monoclinic Pd2PtBi4 [C2/m] by r2SCAN+rVV10 → Pd 4d orbital occupancy per atom 9.3, EF-referenced center of mass of the occupied Pd 4d partial DOS -3.31 eV, Pt 5d orbital occupancy per atom 9.0, EF-referenced center of mass of the occupied Pt 5d partial DOS -3.61 eV, Bi 6s orbital occupancy per atom 1.8, EF-referenced center of mass of the occupied Bi 6s partial DOS -11.09 eV
monoclinic PaVO5 [C2/c] by r2SCAN meta-GGA → O 2p orbital occupancy per atom 4.6, VBM-referenced center of mass of the occupied O 2p partial DOS -2.05 eV